DFT results

Crystal, Symmetry, Case, Theory, Remark, Average DOS within approximately ±0.2 eV of the Fermi level [states/eV per atom]
B19 TiAu, -, (001) plane strained biaxially by +1.5%, GGA-PBEsol, "doubtful: the average over energy may be far from the value at the Fermi level itself, and can even change the other way", 1.016
V5Pd, Cmmm, at 3 GPa, r²SCAN+SOC, -, 0.841